DFT results

- AmKO<sub>4</sub> (#15): r2SCAN calculated band gap 0.5 eV